Calculated properties

Q: What does HSE give for AgCuZnGeTe4 (I-4)?
A: The n-type Fermi surface complexity factor Nv*K* from HSE06 is 1, the smallest principal electron effective mass (HSE06) is 0.17 m₀, the HSE06 electron effective mass along the heaviest direction is 0.19 m₀, the smallest HSE06-calculated vertical energy difference between the electron band and the next band near the CB edge is 1.54 eV, the assured electron complexity factor (HSE06) is 0.7 and the assured HSE06 electron DOS effective mass is 0.05 m₀.

Task: estimate the HSE result for YMoN3 (C2/c).
Answer: n-type Fermi surface complexity factor Nv*K* from HSE06 2.3, smallest principal electron effective mass (HSE06) 1.02 m₀, HSE06 electron effective mass along the heaviest direction 3.34 m₀, smallest HSE06-calculated vertical energy difference between the electron band and the next band near the CB edge 0.00 eV, assured electron complexity factor (HSE06) 2 and assured HSE06 electron DOS effective mass 2.23 m₀

Q: What does HSE give for NaBiO2 (C2/c)?
A: The n-type Fermi surface complexity factor Nv*K* from HSE06 is 1.2, the smallest principal electron effective mass (HSE06) is 0.32 m₀, the HSE06 electron effective mass along the heaviest direction is 1.01 m₀, the smallest HSE06-calculated vertical energy difference between the electron band and the next band near the CB edge is 1.4 eV, the assured electron complexity factor (HSE06) is 1.2 and the assured HSE06 electron DOS effective mass is 0.54 m₀.